- Ag₂AlGaSe₄ [Pc]: PET-OMAD-S (machine-learned potential) bulk modulus 57 GPa
- Pb₅CdSe₃Te₃ [Pmm2], gold substitutional on lead (site 3 of 5), substituted fraction x = 1/10: HSE06 (remark: doubtful: it includes the strain energy of another functional's geometry) energy of substitution 1.68 eV
- Y₂Ge₃(001) slab [Immm], 12.5 Å thick layer: PBEsol workfunction 2.28 eV
- In₂Ga₂S₃Te [P3m1], neutral gallium-on-tellurium antisite defect, 32-atom host supercell: HSE06+D3(BJ) computed HOMO-LUMO energy gap ΔEHL 0.000 eV
- CuHg2InSe4 [Cm], (010) surface, 10.5 Å film: MS0 computed energy gap 0.57 eV
- MgPd₂Ag [P4/mmm], gold substitutional on palladium, substituted fraction x = 1/16: rev-vdW-DF2 (remark: doubtful: it includes the strain energy of another functional's geometry) energy of substitution -0.18 eV
- ordered Cd₀.₂₅Zn₀.₇₅Te(010) slab [Cm], 8.7 Å thick layer: PBEsol ionization energy 5.22 eV
- Rb₂TaSCl₅ [I4mm], neutral tantalum vacancy, 36-atom cell, chemical potentials of the pure elements: HSE06 (remark: doubtful: it includes the strain energy of another functional's geometry) formation energy E_f 7.37 eV